Simulation summary

| crystal | space group | functional | remark | effective mass of electrons [m0] |
|---|---|---|---|---|
| MgSiPAs | I2₁2₁2₁, no. 24 | r²SCAN+D3(BJ) | - | 0.34 |
| GaAlZnSe₂STe | P1, no. 1 | HSE06 | - | 0.21 |
| CuCa₂O₂Cl | R3̄m, no. 166 | PBEsol | doubtful | 1.08 |
| ScRbTe₂ | R3̄m, no. 166 | LDA | - | 0.52 |
| CdNaKS₂ | I4̄m2, no. 119 | PBEsol | - | 0.23 |
| KAlSi | P63/mmc | PBEsol | - | 0.34 |
| CaSrCl₄ | Cmmm, no. 65 | r2SCAN | - | 0.58 |
| Y₂CsRbSe₄ | P6̄m2, no. 187 | LDA (VWN) | - | 0.52 |